Ca<sub>3</sub>MgTe<sub>4</sub> (#215) by r²SCAN → heat of formation -1.47 eV atom⁻¹
CdHgSb4S8 (C2/m) by PET-OMat-S+D3(BJ) (machine-learned potential) → heat of formation -0.39 eV atom⁻¹
SrScAgSe<sub>3</sub> (#63) by r²SCAN+D3(BJ)-ATM → heat of formation -1.63 eV atom⁻¹
LaYPtPd (Amm2) by PET-MAD-S 1.6 (machine-learned potential) → heat of formation -1.11 eV atom⁻¹
Sc<sub>3</sub>CoAl<sub>3</sub>SiGe (#174) by WC → heat of formation -0.77 eV atom⁻¹
HfMnPtRh (#216) by PBEsol → heat of formation -0.59 eV atom⁻¹
ordered Hg<sub>0.6</sub>Zn<sub>0.4</sub>S<sub>0.2</sub>Te<sub>0.8</sub> (#8) by r²SCAN → heat of formation -0.35 eV atom⁻¹
C<sub>2</sub>NbMo<sub>3</sub> (#164) by HSE06 → heat of formation -0.26 eV atom⁻¹
MgZn3S2Te2 (Amm2) by PET-OMAD-S (machine-learned potential) → heat of formation -0.68 eV atom⁻¹
BeHg<sub>3</sub>Te<sub>4</sub> (#156) by PBEsol → heat of formation -0.12 eV atom⁻¹
SrMg<sub>2</sub>La (#123) by PBEsol → heat of formation -0.06 eV atom⁻¹
Ga<sub>3</sub>Sb<sub>2</sub> (#164) by PBEsol → heat of formation 0.04 eV atom⁻¹
Hf<sub>2</sub>ZrZn<sub>3</sub>Al<sub>6</sub> (#12) by r²SCAN+rVV10 → heat of formation -0.46 eV atom⁻¹
BiIn<sub>2</sub>SbTe<sub>6</sub> (#8) by BEEF-vdW → heat of formation -0.21 eV atom⁻¹
Ba<sub>2</sub>Sr<sub>2</sub>SbBr<sub>5</sub> (#71) by PBEsol → heat of formation -2.04 eV atom⁻¹
TiCu<sub>2</sub>Ga (#225) by LDA → heat of formation -0.27 eV atom⁻¹
Ta<sub>2</sub>V<sub>2</sub>CN<sub>3</sub> (#25) by OFR2 (remark: doubtful: it includes the strain energy of another functional's geometry) → heat of formation -0.96 eV atom⁻¹
SrPt4Ag (F-43m) by WC (remark: doubtful: it includes the strain energy of another functional's geometry) → heat of formation -0.44 eV atom⁻¹
CoS (F-43m) by rev-vdW-DF2 → heat of formation -0.44 eV atom⁻¹ [observed: CoS (α): formation enthalpy -19.3 kcal/mol (298 K)]
Sc<sub>2</sub>InYN<sub>4</sub> (#10) by WC (remark: doubtful: it includes the strain energy of another functional's geometry) → heat of formation -1.67 eV atom⁻¹
Li<sub>2</sub>ZnSiS<sub>4</sub> (#121) by WC → heat of formation -1.01 eV atom⁻¹
In<sub>3</sub>BP<sub>3</sub>Sb (#156) by PET-OMAD-S (machine-learned potential) → heat of formation 0.22 eV atom⁻¹
TiRuZnSn (#119) by PBEsol → heat of formation -0.27 eV atom⁻¹
K<sub>2</sub>LuAlO<sub>4</sub> (#10) by optB88-vdW → heat of formation -2.92 eV atom⁻¹